Crystal & Symmetry & Case & Method & Remark & Total energy with respect to the Cm configuration with 42% unlike-atom pairs [meV atom⁻¹] \\
\hline
Ga$_5$NPAs$_3$ & P1 & P1 chemical order, 40% hetero-pairs & OFR2 & doubtful: it includes the strain energy of another functional's geometry & 2.429 \\
Ga$_2$AlB$_2$As$_5$ & Cm & Cm chemical order, 50% hetero-pairs & MS1 & doubtful: it includes the strain energy of another functional's geometry & -0.087 \\